First-principles data

Sn3Ge2SiN8 (Pm), +2% biaxial strain in (001), no Poisson relaxation
functional: r²SCAN
remark: doubtful
strain energy: 11.79 meV per atom

Sn2ZnMgO6 (R3), +2.4% (0001) biaxial strain
functional: rigid-ion Morse (force field)
strain energy: 13.51 meV per atom
direction-averaged in-plane stress σ_ip (positive for tension): 7.708 GPa

Al3Sc4N7 (Immm), +2.4% (001) biaxial strain
functional: MACE-MPA-0 (machine-learned potential)
strain energy: 17.45 meV per atom
direction-averaged in-plane stress σ_ip (positive for tension): 10.89 GPa

HfZrO4 (HZO) (P2_1), +3.6% biaxial strain in (010), no Poisson relaxation
functional: GGA-PBEsol
strain energy: 36.20 meV per atom
direction-averaged in-plane stress σ_ip (positive for tension): 13.78 GPa

Ga6P2AsSb3 (Pm), -2.4% biaxial strain in the (001) plane
functional: PW91
strain energy: 12.45 meV per atom
direction-averaged in-plane stress σ_ip (positive for tension): -3.355 GPa

BaSrZr2O6 (P4/mmm), +2.4% biaxial strain in the (001) plane
functional: PET-OMAD-S (machine-learned potential)
strain energy: 16.86 meV per atom
direction-averaged in-plane stress σ_ip (positive for tension): 7.454 GPa

cubic diamond (carbon), [110]–[001] shear strain: +3.6%
functional: PBE+D3(BJ)
strain energy: 13.18 meV per atom
shear stress: 20.49 GPa

HfZrGe2O8 (P2), +1% biaxial strain in the (100) plane
functional: GGA-PBEsol
strain energy: 1.581 meV per atom
direction-averaged in-plane stress σ_ip (positive for tension): 2.076 GPa

8H-zinc sulfide (P6_3mc), +2% axial strain along [0001] at fixed cross-section
functional: GGA-PBE
strain energy: 2.977 meV per atom
uniaxial stress σ (positive in tension): 2.569 GPa

ZnMg2Cl6 (C2/m), +2% (100) biaxial strain
functional: PBE+D3(BJ)
strain energy: 2.096 meV per atom
direction-averaged in-plane stress σ_ip (positive for tension): 0.876 GPa

Ru2LaKO6 (Amm2), +4.5% (001) biaxial strain
functional: r2SCAN+rVV10
strain energy: 51.67 meV per atom
direction-averaged in-plane stress σ_ip (positive for tension): 14.60 GPa

chalcopyrite CuGaSe2 (I-42d), +1% biaxial strain in the (001) plane
functional: MACE-MPA-0+D3(BJ) (machine-learned potential)
strain energy: 0.866 meV per atom
direction-averaged in-plane stress σ_ip (positive for tension): 0.637 GPa

cubic perovskite barium titanate, uniaxially strained by +1% along [001]
functional: MACE-MPA-0 (machine-learned potential)
strain energy: 0.859 meV per atom
uniaxial stress σ (positive in tension): 2.079 GPa

Co6MoW (P-6m2), uniaxially strained by +1.5% along [11-20]
functional: SevenNet-0 (machine-learned potential)
strain energy: 1.625 meV per atom
uniaxial stress σ (positive in tension): 2.903 GPa

zincblende aluminum antimonide, uniaxially strained by -3% along [111]
functional: GGA-PBE
strain energy: 7.637 meV per atom
uniaxial stress σ (positive in tension): -2.662 GPa

Si2GeO6 (C2), +1.2% (001) biaxial strain
functional: rigid-ion Morse (force field)
strain energy: 0.882 meV per atom
direction-averaged in-plane stress σ_ip (positive for tension): 0.859 GPa

ZrSi2O6 (C222), +4.5% biaxial strain in the (010) plane
functional: rigid-ion Morse (force field)
strain energy: 24.52 meV per atom
direction-averaged in-plane stress σ_ip (positive for tension): 4.951 GPa

rocksalt cesium bromide (Fm-3m), -4.5% biaxial strain in (001), no Poisson relaxation
functional: GGA-PBE
strain energy: 21.52 meV per atom
direction-averaged in-plane stress σ_ip (positive for tension): -1.765 GPa

Mo4SSe3Te4 (Pm), uniaxially strained by -1.6% along [010]
functional: r2SCAN+rVV10
strain energy: 2.895 meV per atom
uniaxial stress σ (positive in tension): -2.496 GPa

CdHgSr4Ge2 (R-3m), -2% (11-20) biaxial strain
functional: GGA-PBEsol
strain energy: 6.420 meV per atom
direction-averaged in-plane stress σ_ip (positive for tension): -1.801 GPa

zincblende gallium antimonide (F-43m), uniaxially strained by +0.75% along [110]
functional: GGA-PBE
strain energy: 0.298 meV per atom
uniaxial stress σ (positive in tension): 0.524 GPa

Sn2Au3Ni3 (R-3m), +2% (10-10) biaxial strain
functional: MACE-MPA-0 (machine-learned potential)
strain energy: 3.583 meV per atom
direction-averaged in-plane stress σ_ip (positive for tension): 1.775 GPa

AlTi4GeC2 (P-6m2), +2.4% (0001) biaxial strain
functional: PET-OMat-S (machine-learned potential)
strain energy: 15.93 meV per atom
direction-averaged in-plane stress σ_ip (positive for tension): 7.358 GPa

YSc2N3 (I4/mmm), +1.6% biaxial strain in the (001) plane
functional: GGA-PBEsol
strain energy: 7.701 meV per atom
direction-averaged in-plane stress σ_ip (positive for tension): 6.192 GPa